{"formula": "ferroelectric LiTaO3", "sg": "R3c", "case": "Y on Li's site", "xc": "DD-RSH-CAM", "remark": "a further charge may be stable", "highest stable charge q [e]": 2, "lowest thermodynamically stable charge state [e]": 0.00}
{"formula": "monoclinic ZrO2", "sg": "P21/c", "case": "Ce on Zr's site", "xc": "DD-RSH-CAM", "remark": "the carriers may be the host's own; a charge may not be stable; not checked against measurements", "highest stable charge q [e]": 2}
{"formula": "3R-MoS2", "sg": "R3m", "case": "Si on Mo's site", "xc": "HSE", "highest stable charge q [e]": 0.00, "lowest thermodynamically stable charge state [e]": -2}
{"formula": "AlN", "case": "yttrium at the aluminum position", "xc": "r²SCAN with HSE06 band edges", "highest stable charge q [e]": 1, "lowest thermodynamically stable charge state [e]": 0.00}
{"formula": "alpha-Ga2O3", "sg": "R-3c", "case": "interstitial F", "xc": "r²SCAN with HSE06 band edges", "remark": "a lower state may be missing; a further charge may be stable", "highest stable charge q [e]": 3, "lowest thermodynamically stable charge state [e]": -1}
{"formula": "cubic SrTiO3", "case": "germanium at the strontium position", "xc": "DD-RSH-CAM", "remark": "a further charge may be stable", "highest stable charge q [e]": 2, "lowest thermodynamically stable charge state [e]": 0.00}
{"formula": "cubic Y2O3", "sg": "Ia-3", "case": "carbon at the oxygen position", "xc": "r²SCAN with HSE06 band edges", "remark": "a further charge may be stable", "highest stable charge q [e]": 4, "lowest thermodynamically stable charge state [e]": -2}
{"formula": "C", "sg": "Fd-3m", "case": "lithium at an interstitial site", "xc": "r²SCAN with HSE06 band edges", "remark": "the carriers may be the host's own; a lower state may be missing; a further charge may be stable", "highest stable charge q [e]": 1, "lowest thermodynamically stable charge state [e]": 0.00}